{"formula": "freestanding polar orthorhombic (Pmn2_1) HfO2 (100) slab with 12 cation layers", "case": "clean slab, indexed to a 3.4 × 5.1 × 3.8 Å bulk cell", "xc": "r2SCAN+rVV10", "remark": "not checked against measurements; the k-mesh can miss a band edge", "two-surface average ionization energy (IE) [eV]": 5.63, "EA (average of both surfaces) [eV]": 1.98, "calculated E_gap (counting any surface states) [eV]": 3.7}
{"formula": "free-standing (010) slab of antipolar orthorhombic (Pbca) ZrO2 with 5 cation layers", "case": "clean slab, indexed to a 10.1 × 5.3 × 5.1 Å bulk cell", "xc": "r2SCAN+rVV10", "remark": "not checked against measurements; the k-mesh can miss a band edge", "two-surface average ionization energy (IE) [eV]": 8.16, "EA (average of both surfaces) [eV]": 4.51, "calculated E_gap (counting any surface states) [eV]": 3.6}
{"formula": "slab model of the monoclinic Hf0.5Zr0.5O2 (111) surface (P21/c, free-standing, 5 cation layers)", "case": "ordered in alternate Hf and Zr planes, both in-plane lattice constants strained by +1.5%, zero adsorbate coverage", "xc": "one-shot HSE06 on r2SCAN+rVV10 orbitals and geometries", "remark": "not checked against measurements; the k-mesh can miss a band edge", "two-surface average ionization energy (IE) [eV]": 7.78, "EA (average of both surfaces) [eV]": 2.35, "calculated E_gap (counting any surface states) [eV]": 5.4}